Crystal; Symmetry; Case; measured; Theory; Remark; Result
K1 Nb1 O3; P4mm; -; -; HSE06; -; calculated bandgap energy 2.95 eV
cinnabar (HgS); P3221; -; electronic permittivity 6.25 (α, in the basal plane), refractive index 2.854 (cinnabar, at 589 nm); r2SCAN; -; "lowest zone-center optical phonon frequency (negative if imaginary) 36.44 cm⁻¹; average high-frequency dielectric constant 6.770; direction-averaged n(0) 2.602"
Ca1 Cl8 Sr1 Zn2; I-4; -; -; r2SCAN; without LO-TO splitting; highest phonon wavenumber at q = 0 (without LO–TO splitting) 290 cm⁻¹
H1 Se1 Tl1; I4mm; -; -; r2SCAN+rVV10; -; hole effective mass m_h* harmonically averaged over directions 0.408 m_0
HfNi5; Cmmm; -; -; PBEsol; -; D(E) averaged from about 0.2 eV below to about 0.2 eV above E_F 1.031 states/eV per atom
Si1 Zn4; I-42m; -; -; r2SCAN; -; "ρ 5.700 g/cm³; avg. NN distance r_NN 2.474 Å; unit cell dimension a 5.801 Å; cell parameter along the c axis 5.014 Å; average nearest-neighbor distance at the 2-coordinate Zn site 2.493 Å"
As3 Ga4 P1; P-4m2; -; -; PBEsol; without LO-TO splitting; highest phonon wavenumber at q = 0 (without LO–TO splitting) 348 cm⁻¹
F6 Ti1 Zn1; Fm-3m; -; -; SevenNet-0+D3(BJ) (machine-learned potential); -; average volume per atom 15.0 Å³ per atom
Zn2AsBr; I-42d; -; -; r2SCAN; -; effective mass of electrons 0.14 m_0
Te4 Ti1 Zr1; P2/m; [010]–[100] shear strain: +1.8%; -; r2SCAN+rVV10; doubtful; D(E) averaged from about 0.2 eV below to about 0.2 eV above E_F 0.306 states/eV per atom
Ag1 Cu3 In2; P3m1; -; -; SCAN; -; formation energy from the elements 0.20 eV per atom
α-Ta2C; P-3m1; +1.6% (11-20) biaxial strain, out-of-plane dimension fixed; -; PBEsol; doubtful; Fermi velocity averaged over the Fermi surface 3.906 10⁵ m/s